Simulation summary

[r2SCAN] Cu2NiSiS4 (space group Fmm2): unscreened plasma frequency = 0.75 eV, rms Fermi velocity ⟨v_F²⟩^(1/2) = 1.47 ×10⁵ m/s, interconnect figure of merit ρλ = 154 ×10⁻¹⁶ Ω m², smallest principal plasma frequency = 0.62 eV, maximum plasma frequency = 0.96 eV, ρλ product along the best axis = 127 ×10⁻¹⁶ Ω m²